Calculations on HgCd$_{3}$Zn$_{2}$Te$_{2}$Se$_{4}$ (space group #115) with r2SCAN+rVV10 yield a theoretical density of 6.07 g/cm^3, an energy relative to competing phases of 35 meV per atom and a cohesive energy of 2.59 eV atom⁻¹.
Calculations on HgIn$_{2}$O$_{4}$ (mercury indium oxide) (space group #227) with r2SCAN+rVV10 yield a net magnetic moment μ of 0.00 Bohr magnetons per atom.
With r2SCAN, we obtain for Sc3Ge2N4 (space group P-3m1) a calculated energy gap of 0.00 eV.
With r2SCAN+rVV10, we obtain for Ca9Sb2Te6 (space group P-31m) a bulk modulus B$_{0}$ of 34 GPa.
Calculations on intermetallic TaW$_{2}$Pd (space group #131) with r2SCAN yield a net magnetic moment μ of 0.00 Bohr magnetons per atom.
With r2SCAN+rVV10, we obtain for Sn$_{2}$Te$_{5}$ (tin telluride) (space group #166) an E$_{f}$ of -0.14 eV atom⁻¹.
With r2SCAN, we obtain for CrZr$_{15}$O$_{7}$N$_{17}$ (space group #1) a G of 91 GPa and an elastic modulus of 234 GPa.
Calculations on Sr$_{2}$CaSn$_{2}$O$_{7}$ (strontium calcium tin oxide) (space group #36) with r2SCAN+rVV10 yield a theoretical density of 5.69 g/cm^3, an energy relative to competing phases of 40 meV per atom and a cohesive energy of 5.39 eV atom⁻¹.
With PBEsol, we obtain for a (111) slab of W$_{3}$ReGa$_{2}$C (tungsten rhenium gallium carbide) (space group #227) an E$_{surf}$ of 1.86 J/m².
Calculations on Ga$_{2}$Ge$_{2}$AsTe (space group #166) with r2SCAN+rVV10 yield a calculated energy gap of 0.34 eV.
With r2SCAN, we obtain for CuZnSc2GaO6 (space group R3m) an average volume per atom of 11.8 Å^3/atom.
With r2SCAN+rVV10, we obtain for K6Li3Al3Sb2As4 (space group C222) a net magnetic moment μ of 0.00 Bohr magnetons per atom.
Calculations on Na$_{3}$Li$_{4}$SrAg$_{2}$Mg$_{2}$Te$_{8}$ (space group #12) with r2SCAN yield a theoretical density of 4.34 g/cm^3, an energy relative to competing phases of 28 meV per atom, a cohesive energy of 2.97 eV atom⁻¹ and a DOS at E$_{F}$ of 0.37 per eV per atom.
Calculations on VCr$_{2}$C$_{2}$H (space group #164) with PBEsol yield a G of 194 GPa and an elastic modulus of 476 GPa.
Calculations on the (010) surface of CoSbS (space group Pbca) (no spin) with r2SCAN yield an E$_{surf}$ of 0.89 J/m².
With r2SCAN+rVV10, we obtain for MgZn$_{2}$BeTe$_{4}$ (magnesium zinc beryllium telluride) (space group #121) an average volume per atom of 27.8 Å^3/atom.
With r2SCAN+U (on a learned potential's structures, which DFT didn't relax again where its forces were small, with any size correction from that potential's own relaxations), we obtain for scheelite-type LuVO4 (space group I41/a) (ion: O, by: vacancy, directions: 3) a 3D percolation barrier for vacancy-mediated O migration of 1.09 eV.
Calculations on Cu3Ga4Se8 (space group P1) with r2SCAN+rVV10 yield a theoretical density of 5.49 g/cm^3, an energy relative to competing phases of 15 meV per atom, a cohesive energy of 3.63 eV atom⁻¹ and a DOS at E$_{F}$ of 0.38 per eV per atom.
With r2SCAN, we obtain for ScRhZrRuTe2 (space group R3m) a G of 59 GPa and an elastic modulus of 155 GPa.
Calculations on BiOsSe (bismuth osmium selenide) (space group #14) with HSE06 yield a calculated energy gap of 1.20 eV.
With RPBE against the same mixture relaxed again, we obtain for Sr$_{15}$LaBiCr$_{15}$O$_{64}$ (space group #81) (compare: mixture) an energy above the competing-phase mixture (RPBE) of 40 meV per atom.
Calculations on Ti$_{9}$Au$_{2}$Si$_{2}$C$_{6}$(0001) (space group #166) with r2SCAN yield an E$_{surf}$ of 0.84 J/m².
With the study of a defect in HSE06 (with r2SCAN's lattice and size correction), we obtain for F incorporated on the O sublattice in LuYO$_{3}$ (lutetium yttrium oxide) (space group #148) a HSE06 depth of the F donor level below the CBM of 0.48 eV, an acceptor transition level of the defect above the valence band maximum (HSE06) of 5.55 eV and a HSE06 depth of the defect's deepest level from the nearer band edge of 0.48 eV.
With r2SCAN, we obtain for Sr2CoRuO6 (space group P4/mbm) a net magnetic moment μ of 0.60 Bohr magnetons per atom.
Calculations on K$_{3}$Ca$_{12}$Bi$_{4}$Se$_{3}$I$_{3}$Br$_{6}$ (space group #223) with r2SCAN yield a bulk modulus B$_{0}$ of 29 GPa.
Calculations on CuCd$_{2}$GaTe$_{4}$ (copper cadmium gallium telluride) (space group #121) with HSE06+D3 yield a calculated energy gap of 1.51 eV.
Calculations on monoclinic Sm$_{2}$O$_{3}$(20$\bar{1}$) with the study of adsorption in HSE06 (starting from r2SCAN's structures) yield an adsorption energy E$_{ads}$ of OH calculated with the HSE06 hybrid functional of 1.63 eV.
Calculations on ZrSiSb (space group #129) with vdW-DF-cx yield an E$_{f}$ of -0.67 eV atom⁻¹.
Calculations on TlIn$_{2}$Ga$_{2}$O$_{6}$(AsO$_{4}$) (space group #2) with r2SCAN+rVV10 yield a G of 41 GPa and an elastic modulus of 108 GPa.
Calculations on intermetallic ThIr$_{4}$Pt$_{8}$ (space group #139) with r2SCAN yield an E$_{f}$ of -0.26 eV atom⁻¹.
Calculations on Sr$_{2}$Nb$_{2}$O$_{7}$ (strontium niobium oxide) (space group #92) with HSE06 yield a calculated energy gap of 2.32 eV. Experiment gives Sr2Nb2O7 (phase not stated) a band gap of 3.9 eV (indirect, with tail to 3.4 eV, photoelectrolysis quantum efficiency).
With r2SCAN, we obtain for full-Heusler Co$_{2}$HfSi a maximum local magnetic moment of 1.18 μ_B, a saturation magnetic polarisation J$_{s}$ of 0.45 T, a spin polarization ratio at the Fermi energy (absolute value) of 100 % and a FM stabilisation energy against the most favourable competing order of 148 meV per magnetic atom.